First-principles data

Task: estimate the r2SCAN+rVV10//rev-vdW-DF2 result for the surface reaction (CH3)2NNH2(ads) → CH3N(CH2)NH2(ads) + H(ads) on Cp-covered Ru(0001) (1.9 Cp nm⁻²) (1.59 nm² cell) (remark: the same calculation in rev-vdW-DF2 missed its lab check on clean surfaces' barriers; any barrier to entering the layer is left out).
Answer: energy of the transition state relative to the gas-phase reactant -0.82 eV